When In5GaAs6 (P-4m2) is calculated with HSE06 hybrid DFT, the calculated lowest direct band-gap energy E_dir is 0.501 eV.

We ran r2SCAN meta-GGA on LaRhP (I41md) (uniaxially strained by -1.6% along [110]) and found that its average transverse strain is 0.525 %.

When LiLaTe2 (P-3m1) is calculated with HSE06 hybrid DFT, the calculated band gap is 1.75 eV.

We ran DFT-LDA on SrCa2As2 (P-3m1) and found that its hole eff. mass (directional harmonic avg.) is 0.506 mₑ, its isotropic shear modulus μ (Hill approximation) is 22.79 GPa, its E_VRH is 58.08 GPa, its C11 is 77.85 GPa and its C12 is 35.57 GPa.

We ran PET-OMat-S+D3(BJ) (machine-learned potential) on Be2Cd2HgS5 (R3m) and found that its isotropic shear modulus μ (Hill approximation) is 21.35 GPa, its E_VRH is 57.75 GPa, its C11 is 85.63 GPa, its C12 is 44.06 GPa, its C13 is 48.41 GPa and its C33 is 159.5 GPa.

We ran PET-OMAD-S (machine-learned potential) on Cd4Hg2STe5 (P3m1) (biaxially strained by -1% in the (0001) plane) and found that its E_strained − E_unstrained is 1.400 meV/atom and its mean in-plane normal stress in the tension-positive convention is -0.691 GPa.

When ZrTe2 (R-3m) (-2.4% uniaxial strain along [11-20]) is calculated with DFT-LDA, the DOS near EF (about ±0.2 eV) is 0.312 states/eV per atom and the average Fermi velocity is 4.990 10⁵ m/s.

When La2ZrScGe2 (Immm) is calculated with DFT (PBEsol), the DOS near EF (about ±0.2 eV) is 1.361 states/eV per atom.

We ran r2SCAN meta-GGA on Ga5PAsSb3 (R3m) (remark: without LO-TO splitting) and found that its highest Γ-point phonon frequency is 346 1/cm.

We ran HSE06 hybrid DFT on HfVW2 (F-43m) (in the NbVW2 lattice) and found that its calculated band gap is 0.00 eV.

We ran vdW-DF3-opt1 on HfIr (P4/mmm) (in the NbIr lattice) (remark: without LO-TO splitting) and found that its highest Γ-point phonon frequency is 163 1/cm.

We ran SCAN on MnCoNiCd (F-43m) (remark: doubtful: it includes the strain energy of another functional's geometry) and found that its formation energy per atom is 0.03 eV per atom.

We ran DFT (PBEsol) on TiTa2Sb (P42/mmc) and found that its DOS near EF (about ±0.2 eV) is 1.105 states/eV per atom, its C11 is 293.9 GPa, its C12 is 119.1 GPa, its C13 is 117.5 GPa, its C33 is 295.0 GPa and its C44 is 20.51 GPa.

We ran r2SCAN+D3(BJ)-ATM on Y2SiMoO8 (I-4) (biaxially strained by +1.2% in the (001) plane) and found that its E_strained − E_unstrained is 3.454 meV/atom and its mean in-plane normal stress in the tension-positive convention is 3.924 GPa.

We ran DFT (PBEsol) on CdPbAs2 (P-4m2) and found that its formation energy per atom is 0.08 eV per atom.

We ran BEEF-vdW on Ta5MoCN5 (P3m1) and found that its DOS near EF (about ±0.4 eV) is 0.258 states/eV per atom.

We ran r2SCAN meta-GGA on FeGa2S4 (P-42m) (remark: not the ground state) and found that its highest spin moment of any atom is 3.369 μ_B.

We ran r2SCAN meta-GGA on VCoSi (F-43m) (remark: doubtful) and found that its hole eff. mass (directional harmonic avg.) is 0.726 mₑ.

We ran LAK on W4AlB (I422) (remark: doubtful: it includes the strain energy of another functional's geometry) and found that its mixing energy relative to W2B and W2Al in the I4/mcm structure is 100.9 meV/atom.

When Co2PtNiAl2 (P4mm) is calculated with vdW-DF2, the V/N is 13.2 Å3/atom.

We ran OFR2 on SrCuO2 (P4/mmm) (in the CaCuO2 lattice) and found that its net magnetic moment μ is 0.00 Bohr magnetons per atom.

When W3VC4 (P-6m2) is calculated with DFT (PBEsol), the C33 is 910.7 GPa, the C44 is 239.3 GPa, the polycrystalline Poisson's ratio ν (Hill average) is 0.234, the longitudinal sound speed in the polycrystalline material is 7.209 km s⁻¹, the vt (polycrystal) is 4.246 km s⁻¹ and the elastic Debye temperature θD is 650.1 K.

We ran r2SCAN meta-GGA on KIn2 (Imma) and found that its softest optical mode frequency at q = 0 (negative if unstable) is 57.11 1/cm.

When KCuTe (P-6m2) is calculated with PET-OMat-S (machine-learned potential), the softest optical mode frequency at q = 0 (negative if unstable) is 80.20 1/cm.

We ran HSE12s on ZnY2ScN (P4/mmm) and found that its V/N is 20.2 Å3/atom.

We ran r2SCAN meta-GGA on In4AlAs3Sb2 (R3m) (biaxially strained by +1.5% in the (0001) plane) and found that its V/N is 30.6 Å3/atom.

When Fe5Li (P4/mmm) is calculated with DFT (PBEsol) (remark: doubtful; without LO-TO splitting), the highest Γ-point phonon frequency is 405 1/cm.

We ran SG4 on CdIn2SiAs4 (I-42m) and found that its V/N is 25.8 Å3/atom.

When RuPt2 (P-3m1) is calculated with BEEF-vdW (remark: without LO-TO splitting), the highest Γ-point phonon frequency is 196 1/cm.

When Zr2CoNi (P21/m) is calculated with r2SCAN-L, the calculated band gap is 0.00 eV.

We ran r2SCAN meta-GGA on ScBi2S4Br (C2/m) and found that its V/N is 25.2 Å3/atom.

When AgHg2BSe4 (I-4) (+1.6% biaxial strain in (001), no Poisson relaxation) is calculated with r2SCAN meta-GGA, the E_strained − E_unstrained is 4.795 meV/atom and the mean in-plane normal stress in the tension-positive convention is 1.907 GPa.